Task: estimate the PBE0-D3(BJ)//ωB97X-D3(BJ) result for the capture of a free electron by vapor-phase C5F10O with dissociation to CF3CFC(O)CF3⁻ + CF3 (parent molecule: perfluoro(3-methyl-2-butanone)) (remark: not checked against measurements).
Answer: thermochemical threshold energy at 0 K -0.07 eV

Q: What does LAK on r²SCAN geometries give for an O atom (bonded to 4 In; 2.82 Å from the defect) at an O vacancy (charge +2; the missing O was bonded to 3 In and 1 Ga; nearest metals Ga at 2.1 Å, In at 2.5 Å, In at 2.5 Å, In at 2.7 Å and In at 3.3 Å) in amorphous phase of In-Ga-Zn-O with 3:1:1 cation stoichiometry (remark: such values missed their lab check; a learned potential made the glass)?
A: The quadrupole coupling C_Q of ¹⁷O is 3.38 MHz.

Q: What does ωB97X-D3(BJ) give for the reactant complex of the gas-phase protolysis Rh(C2H4)2(acac) + HCOOH → Rh(C2H4)2(HCOO) + Hacac (singlet; Hacac: acetylacetone (enol), acac: acetylacetonate)?
A: The H-O distance (bond that the reaction forms) is 1.70 Å and the H-O Mayer bond order (bond that the reaction forms) is 0.07.

Q: What does harmonic transition-state theory on r²SCAN+rVV10//rev-vdW-DF2 give for the reaction Ir(CH2CHCH2)* + O* → Ir* + CH2CH(CH2)O* on Ir(211) (remark: the same calculation in rev-vdW-DF2 missed its lab check on barriers; the saddle is only one stage's, and another may be higher; DFT didn't follow the whole path)?
A: The log10 of the forward rate constant in s⁻¹ (200 °C, per site at unit coverages) is -14.8, the log10 of the forward rate constant in s⁻¹ (300 °C, per site at unit coverages) is -10.0, the log10 of the forward rate constant in s⁻¹ (400 °C, per site at unit coverages) is -6.6 and the log10 of the backward rate constant in s⁻¹ (300 °C, per site at unit coverages) is 3.2.

Task: estimate the a collision-limit estimate on ωB97M-V//PBE0-D3(BJ) result for the gas-phase reaction [InH2I]2 → 2 InH2I (remark: not checked against measurements).
Answer: log10 of an upper bound on the high-pressure rate constant in s⁻¹ (200 °C) 5.9, log10 of an upper bound on the high-pressure rate constant in s⁻¹ (300 °C) 8.0 and log10 of an upper bound on the high-pressure rate constant in s⁻¹ (400 °C) 9.5

Q: What does HSE06 on r²SCAN geometries give for an O atom (neighbours Zn at 1.87 Å (which has 3 O), Ga at 1.87 Å (5 O), In at 2.08 Å (5 O); 2.66 Å from the defect) at an O vacancy holding one H (charge +1; as H on metal; the missing O was bonded to 3 In and 1 Zn; nearest metals Zn at 2.0 Å, In at 2.2 Å, In at 2.5 Å, In at 2.5 Å and In at 3.6 Å) in amorphous In-Ga-Zn oxide (In:Ga:Zn = 3:1:2) (remark: such values missed their lab check; a learned potential made the glass)?
A: The quadrupole coupling C_Q of ¹⁷O is 5.86 MHz and the field-gradient asymmetry η is 0.61.

Task: estimate the ωB97M-V//ωB97X-D3(BJ) result for the gas-phase ion-pair formation e⁻ + CoH(chd) → Co(chd)⁺ + H⁻ + e⁻ (chd: 1,3-cyclohexadiene) (remark: not checked against measurements).
Answer: thermochemical threshold energy at 0 K 8.02 eV

Task: estimate the RPBE ΔSCF on r²SCAN+rVV10 geometries result for a surface Cu atom (bonded to 9 Cu, and to N of the adsorbate; 0.3 Å above the adsorbate-free surface's top heavy atom; one of 3 alike) beside intact adsorbed HfCp(NMe2)3 on adsorbate-free Cu(111) (adsorbate coverage of 0.67 per nm²) (remark: its lab check passed, but had no case like this).
Answer: core-level Cu 2p3/2 binding energy (from the Fermi level, calibrated to one measured line) 932.58 eV and core-level Cu 2p3/2 binding-energy shift (relative to the substrate's own line) -0.23 eV